[DFT (r2SCAN)] triclinic Zr6ZnN [P-1]: elastic constant C45 = -1.4 GPa, elastic constant C46 = 4.4 GPa, elastic constant C56 = -12.8 GPa
[r2SCAN+rVV10] monoclinic C6H13NO4 [P2/c]: elastic constant C46 = 5.0 GPa